In₃Te₂ (space group R3̄m), indium self-interstitial; r2SCAN+rVV10; E_bind (single In interstitial) -0.93 eV; relaxation volume of one In interstitial 48.2 Å³; change in total magnetization of the cell upon insertion of one In atom 0.00 Bohr magnetons